| crystal | space group | functional | remark | highest phonon wavenumber at q = 0 (without LO–TO splitting) [cm-1] |
|---|---|---|---|---|
| CaZnAs | C2/m | GGA-PBEsol | without LO-TO splitting | 228 |
| RbSrSb | P4/nmm | PET-OMat-S+D3(BJ) (machine-learned potential) | without LO-TO splitting | 140 |
| Ni2Zr3Ge4 | C2/m | PET-OMat-S (machine-learned potential) | without LO-TO splitting | 296 |
| Sc5In4Ga | P4/mmm | SevenNet-0 (machine-learned potential) | without LO-TO splitting | 137 |